Simulation summary

Formula & System & Functional & Remark & Core-level Si 2p3/2 binding energy (from the vacuum level of the adsorbate-free surface, calibrated to one measured line) [eV] & Core-level Si 2p3/2 binding-energy shift (relative to the substrate's own line) [eV] & Initial-state part of the Si 2p3/2 shift (relative to the substrate's own line) [eV] & Final-state (screening) part of the Si 2p3/2 shift (relative to the substrate's own line) [eV] \\
\hline
Cl-terminated Si(100)-(2×1) (one Cl per dimer atom) & Si atom (in SiH2; bonded to 2 H, and to Cl and Si of the surface) of reacted SiH2 (turned into ClH2Si (with Cl from the slab, on Si)), adsorbate coverage of 0.85 per nm² & r2SCAN ΔSCF on r2SCAN+rVV10 geometries & its lab check passed, but had no case like this; other products may be lower & 106.17 & 1.24 & 0.17 & 1.07 \\